Ag2HgGeSeS3 [Cm, monoclinic] by r²SCAN => elastic constant (C11) 89.4 GPa, elastic constant (C12) 33.1 GPa, elastic constant (C13) 50.3 GPa, elastic constant (C22) 70.4 GPa, elastic constant (C23) 42.5 GPa, elastic constant (C33) 67.5 GPa